Simulation summary

Compound, Symmetry, System, Theory, Remark, Result, measured
Nb4As3P, C2, -, LDA, -, bulk modulus B_0 192 GPa, -
Ga3BNP3, #8, -, r2SCAN+SOC, -, V/N 16 A^3/atom, -
Co2MnIn, Fm-3m, -, HSE, doubtful, G_VRH 58.44 GPa; modulus of elasticity (Hill average) 143.5 GPa; elastic constant C11 128.9 GPa; elastic constant C12 67.46 GPa; elastic constant C44 89.78 GPa; Hill-averaged Poisson ratio 0.228, -
CaCrF6, #166, lattice parameters set to SrCrF6 values, SOGGA11, -, calculated electronic band gap 0.0 eV, -
2H-tungsten(IV) selenide, #194, -, rev-vdW-DF2, -, calculated electronic band gap 0.9 eV, band gap = 1.2 eV (indirect)
W3Cu2Al3, #156, -, r²SCAN, -, V/N 16 A^3/atom, -
Bi4As2Se3O, Cm, -, r²SCAN, -, V/N 28 A^3/atom, -
BaLaNi2P2, #164, -, r²SCAN, -, electronic density of states near the Fermi level (within about 0.2 eV) 0.371 states/eV per atom, -